DFT results

| compound | method | remark | segregation energy from its most stable site in bulk Mo (negative if bound) [eV] |
|---|---|---|---|
| O diffusion along the Σ19 (116)[1-10] symmetric tilt grain boundary in bcc Mo | PBEsol | the same calculation in r2SCAN missed its lab check | -2.64 |